Calculated properties

According to PBEsol+DMFT, Sc at the Ni position in perovskite LaNiO3 (space group R-3c) (12.5% Sc) has a largest lasting moment of a d shell in the paramagnet of 1.140 μB and a largest instantaneous moment of a d shell of 1.550 μB.

According to MACE-MPA-0 (machine-learned potential), a (110)-oriented surface of tetragonal Ti3TaMn2 (space group P4/mmm) (8.4 Å film) has a surface energy of 2.01 J/m2.

At the r²SCAN level, tetragonal SnSi4 (space group I-4m2) shows a theoretical widest gap near the Fermi level of 0.232 eV and a theoretical gap between filled and empty levels of 0.232 eV.

At the r²SCAN level, a neutral missing Pd atom (next to 4 Au and 8 Pd) in tetragonal PtPd6Au (space group P4/mmm) (32-atom cell) shows a mean outward shift of the defect site's first shell of neighbours of -0.042 Å and a largest shift of a host atom of 0.083 Å.

According to WC, the (110) surface of La2AgCu (space group P4/mmm) (13.1 Å film) (remark: doubtful: it includes the strain energy of another functional's geometry) has a surface energy of 0.89 J/m2.

At the r²SCAN level, orthorhombic CoPd3Zr2Si4 (space group C222) shows a density of states within about 0.4 eV of the Fermi level of 0.406 states/eV per atom, a spin polarisation near the Fermi level of 4.91 %, a shear modulus (Hill average) of 76.52 GPa, a Young's modulus (Hill average) of 199.5 GPa, a largest spin moment on one atom of 1.244 μB and an energy of mixing from Co2ZrSi2 and Pd2ZrSi2 in the I4/mmm structure of 13.66 meV/atom.

At the r²SCAN level, a neutral missing Rh atom (site 3 of 3) in orthorhombic Rh4Sn5 (space group Fmmm) (36-atom cell) shows a mean outward shift of the defect site's first shell of neighbours of -0.027 Å and a largest shift of a host atom of 0.105 Å.

At the BEEF-vdW level, Rh substituting for Ti in Ti3Sn (space group Pm-3m) (1 in 24) (remark: doubtful: it includes the strain energy of another functional's geometry) shows a substitution energy of -0.40 eV.

At the HSE06 level, Co at the Fe position in rhombohedral Zr2Nb3Fe (space group R-3m) (1 in 4) (remark: doubtful: it includes the strain energy of another functional's geometry) shows a substitution energy of -0.70 eV.

At the PET-OMat-S (machine-learned potential) level, a neutral Fe vacancy (site 3 of 3) in Fe3PtNi4 (space group Pmmm) (32-atom cell, from the pure elements) shows a formation energy of 1.64 eV.

According to r²SCAN, Li at the Pd position in orthorhombic ZrPdSi (space group Pnma) (1 in 8) has a lattice constant a of 6.635 Å, a lattice constant b of 3.896 Å, a lattice constant c of 7.626 Å, a mean distance from the doped site to its 12 nearest neighbours of 2.838 Å and a change in volume per atom of 0.089 %.

At the r²SCAN level, a neutral C interstitial defect in trigonal tantalum disilicide (TaSi2) (space group P3212) (27-atom cell) shows a density of states within about 0.4 eV of the Fermi level of 0.268 states/eV per atom.

According to SOGGA, a (110)-oriented surface of cubic VCrFe2 (space group F-43m) (4.0 Å film) has a magnetic moment of 0.60 μB/atom.

At the PBEsol level, C at the B position in tetragonal LaRu2In2B (space group P4/mmm) (1 in 4) shows a substitution energy of 0.93 eV.

According to PET-OMAD-S (machine-learned potential), a (10-10)-oriented surface of hexagonal AlTiSiN (space group P63mc) (12.3 Å film) (remark: doubtful: the cells may differ in a second way, such as a distortion that only some of them made, so their differences needn't come from the stated change) has a surface energy of 1.51 J/m2.

At the HISS level, cubic CrAsTe (space group P213) shows a largest spin moment on one atom of 3.219 μB.

At the PBEsol level, neutral antisite Sn on the Te sublattice (next to 2 Mg, 3 Pb and 1 Sn) in triclinic MgPb3Sn2Te6 (space group P-1) (36-atom cell) shows a theoretical widest gap near the Fermi level of 0.289 eV and a theoretical gap between filled and empty levels of 0.000 eV.

According to HSE06, monoclinic VMoAs4 (space group Cm) has a theoretical band gap of 0.00 eV.

According to rVV10, tetragonal Sr4Pd4Au4As4Bi3Sb (space group I4mm) (remark: doubtful: it includes the strain energy of another functional's geometry) has an energy of mixing from SrPdAuAsSb and SrPdAuAsBi in the P4/nmm structure of -2.029 meV/atom.

According to PET-OMat-S (machine-learned potential), tetragonal BaScSi (space group P4/nmm) has a volume of 29.7 Å³/atom.

At the HSE06 level, Li at the Ge position (next to 3 Se and 3 Te) in rhombohedral Sn2Ge2SeTe3 (space group R3m) (1 in 8) (remark: doubtful: it includes the strain energy of another functional's geometry) shows a substitution energy of -1.79 eV.

At the HISS level, the (11-20) surface of Pt2NiAg (space group R-3m) (4.1 Å film) (remark: doubtful: the run may have ended in a false, metastable or unconverged electronic or spin state) shows a work function of 4.59 eV.

At the r²SCAN level, a (110)-oriented surface of half-Heusler NaCdAs (18.4 Å film) shows a theoretical band gap of 0.34 eV.

According to r2SCAN+SOC, Cu at the Zn position (10-fold site) in monoclinic LaNi4Zn8 (space group C2/m) (1 in 16) has a density of states within about 0.4 eV of the Fermi level of 0.527 states/eV per atom.

According to rev-vdW-DF2, a neutral missing W atom (site 1 of 3) in trigonal NbW3S7Se (space group P3m1) (36-atom cell) has a density of states within about 0.4 eV of the Fermi level of 0.376 states/eV per atom.

According to r²SCAN, a 2D sheet of monoclinic HfV2SnS8 (space group Pm) (1 layer) has a work function of 6.33 eV.

At the PET-OMat-S (machine-learned potential) level, P at the S position (next to 1 Cd and 3 Mg) in triclinic Mg3Cd4S4Se3 (space group P1) (1 in 8) shows a substitution energy of 2.58 eV.

At the DD-RSH-CAM level, Co substituting for Cu in Cu2Al2SSe3 (space group C2) (12.5% Co) shows a theoretical widest gap near the Fermi level of 2.263 eV, a theoretical gap between filled and empty levels of 2.263 eV, a net spin moment of the cell of 2 μB and a largest spin moment on one atom of 1.972 μB.

At the r²SCAN level, Cu2ZnSnS4 (space group I-4) shows a theoretical widest gap near the Fermi level of 0.508 eV and a theoretical gap between filled and empty levels of 0.508 eV.

According to r²SCAN, Al at the Sn position in rhombohedral SrSnF6 (space group R-3) (1 in 4) has a lattice constant a of 5.991 Å, a lattice constant c of 14.97 Å, a mean distance from the doped site to its 6 nearest neighbours of 1.803 Å and a change in volume per atom of -6.586 %.

At the r²SCAN level, W at the Zr position in cubic ZrRuRhGa (space group F-43m) (1 in 8) shows a substitution energy of 2.64 eV.

At the optB88-vdW level, the (001) surface of C54 TiGe2 (space group Fddd) (10.9 Å film) shows a density of states within about 0.2 eV of the Fermi level of 0.843 states/eV per atom.